Computed values

Q: What does MS1 give for intermetallic Ru₃Ir₂NiAl₂ in P4/mmm (remark: doubtful: it includes the strain energy of another functional's geometry)?
A: The energy of formation is -0.31 eV/atom.

Task: estimate the r2SCAN result for MgCd4S3Se2 in R3m.
Answer: energy of formation -0.95 eV/atom

Task: estimate the MACE-MPA-0 (machine-learned potential) result for YZr3Al8 in P3m1.
Answer: energy of formation -0.52 eV/atom

Q: What does PET-OMat-S (machine-learned potential) give for intermetallic Ce₄CuPt₃In₂ in Amm2?
A: The energy of formation is -0.84 eV/atom.

Task: estimate the r2SCAN result for Sc6RuGa2 in P-62m.
Answer: energy of formation -0.52 eV/atom

Task: estimate the r²SCAN+SOC result for Pd7CuP2 in I4/mmm (remark: doubtful: it includes the strain energy of another functional's geometry).
Answer: energy of formation -0.38 eV/atom

Q: What does PBEsol give for the strontium calcium gold phosphide SrCaAuP in Cm (remark: doubtful: it relaxed to a cell whose proportions differ from the given one's by over 8%)?
A: The energy of formation is -0.81 eV/atom.

Q: What does PBEsol give for intermetallic Sr₃Au₂Ga₄ in C2/m?
A: The energy of formation is -0.60 eV/atom.

Task: estimate the LDA result for Ba2ZnAsBi in P21/m (remark: doubtful: it includes the strain energy of another functional's geometry).
Answer: energy of formation -0.84 eV/atom

Task: estimate the r2SCAN result for the zirconium manganese germanide ZrMnGe in I4/mmm.
Answer: energy of formation -0.67 eV/atom

Task: estimate the PBEsol result for the lead cadmium selenide PbCdSe₂ in P6₃mc.
Answer: energy of formation -0.45 eV/atom

Task: estimate the PBEsol result for B2 KF.
Answer: energy of formation -2.63 eV/atom
When KF (Fm-3m) is measured, the formation enthalpy is -567.3 kJ/mol, or -2.94 eV/atom (298 K).

Q: What does r2SCAN give for intermetallic Y₃Co₂Zn in P4/mmm (remark: doubtful: it includes the strain energy of another functional's geometry)?
A: The energy of formation is -0.21 eV/atom.

Q: What does r2SCAN give for the nickel copper telluride NiCuTe in F4̄3m (remark: doubtful: it includes the strain energy of another functional's geometry)?
A: The energy of formation is -0.08 eV/atom.

Task: estimate the optPBE-vdW result for Li₉Si₂Ge in Immm.
Answer: energy of formation -0.28 eV/atom

Task: estimate the PET-OMat-S (machine-learned potential) result for the calcium ruthenium carbide CaRu₂C₂ in I4/mmm.
Answer: energy of formation 0.08 eV/atom

Q: What does vdW-DF-cx give for Ti3NbSi2 in Fmm2 (remark: doubtful: it includes the strain energy of another functional's geometry)?
A: The energy of formation is -0.71 eV/atom.

Q: What does PET-OMat-S (machine-learned potential) give for the titanium indium nitride Ti₆In₂N in Fm3̄m?
A: The energy of formation is -0.56 eV/atom.

Task: estimate the PET-OMat-S (machine-learned potential) result for intermetallic Ag₂CuZn₃ in Cmmm.
Answer: energy of formation -0.05 eV/atom

Task: estimate the PET-OMat-S (machine-learned potential) result for Cd₃Zn₃TeS₃Se₂ in Cm.
Answer: energy of formation -0.64 eV/atom

Task: estimate the PBEsol result for Ca2Ni6Cu3Ag in Imm2.
Answer: energy of formation -0.08 eV/atom

Q: What does PBEsol give for the barium calcium arsenide BaCaAs₂ in P6̄m2?
A: The energy of formation is -1.08 eV/atom.

Q: What does PBEsol give for the lithium magnesium zinc nitride Li₂MgZnN₂ in R3m?
A: The energy of formation is -0.52 eV/atom.

Task: estimate the vdW-DF2 result for Ta3TiV6W2 in R3m (remark: doubtful: it includes the strain energy of another functional's geometry).
Answer: energy of formation -0.05 eV/atom